Calculated properties

formula	symmetry	system	theory	remark	result
Ta3In	P4/mmm	-	PET-MAD-S 1.6 (machine-learned potential)	-	B0 143 GPa
Hg2Cd4Se2TeS3	C2, monoclinic	6 GPa	DSH+SOC	-	calculated direct band gap 1.430 eV
ScTlF6	R-3, rhombohedral	20 GPa	HSE06	without LO-TO splitting	highest optical phonon frequency at Γ 638 cm^-1
Al2Sc6NO	Fm-3m, cubic	-	HSE06	without LO-TO splitting	highest optical phonon frequency at Γ 528 cm^-1